Simulation summary

[PBEsol] ScHf4N5 (I4/m), -1% uniaxial strain along [110]: calculated band gap = 0.00 eV
[PET-OMat-S+D3(BJ) (machine-learned potential)] MgCd2Te3 (P3m1), -1% biaxial strain in the (0001) plane: volume = 33.7 Å³/atom
[MACE-MPA-0 (machine-learned potential)] Ag5SnPbO6 (P312), -2.25% uniaxial strain along [11-20]: energy relative to the unstrained cell = 1.939 meV/atom, uniaxial stress, positive in tension = -1.857 GPa
[WC] copper(I) bromide (CuBr) (P6_3/mmc) (remark: doubtful: it includes the strain energy of another functional's geometry): energy relative to the Pa-3 structure = 15.90 meV/atom